DFT results

With GGA-PBEsol, we obtain for the (113) surface of Ni4Zn2AlGe (P4/mmm) (no spin) a surface energy γ of 1.73 J m⁻².
Calculations on Zr3Ge2 (P4/mbm) with r²SCAN yield a B0 of 131 GPa.
With DD-r2SCANH with spin-orbit coupling, we obtain for Al3 As4 Cd1 Li1 (P-43m) an offset of the lowest direct gap above the band gap computed with DD-r²SCANH of 0.00 eV.
With r²SCAN, we obtain for Ga1 Hf2 N1 Y1 (Cmcm) a theoretical density of 9.89 g/cm^3, an energy of cohesion of 5.91 eV atom⁻¹ and a density of states at the Fermi energy of 0.552 per eV per atom.
With HSE06, we obtain for trirutile-type NiTa2O6 a net magnetization of 0.00 μB per atom.
Calculations on CoPdSn2Te2 (Pca21) with r²SCAN yield a formation energy per atom of -0.25 eV atom⁻¹.
With r2SCAN+rVV10, we obtain for In2 P4 S12 Zn1 (P2) a B0 of 30 GPa.
Calculations on NaGaSe2 (I4/mcm) (start: r²SCAN) with G0W0 from r2SCAN yield a lowest direct r2SCAN+G0W0 bandgap of 3.31 eV and an energy difference between the lowest direct and fundamental quasiparticle gaps (G₀W₀, r²SCAN starting point) of 0.14 eV.